DFT results

1. a-Si$_{3}$N$_{4}$ surface bearing 4.3 NH$_{2}$ groups and 4.3 NH groups per nm², SiH2I2 adsorbed, 1.16 nm² cell: r2SCAN+rVV10 (remark: one patch of a glass that a learned potential made; the adsorbed molecule has a nearly broken bond; the slab has a lower form) shift in the slab cell's dipole moment caused by adsorption (positive end towards vacuum counted as positive) -1.10 e Å, shift in the adsorption energy due to zero-point vibrations 0.07 eV, adsorption entropy ΔS$_{ads}$ at 250 °C and 1 bar, harmonic approximation -187 J/(mol K)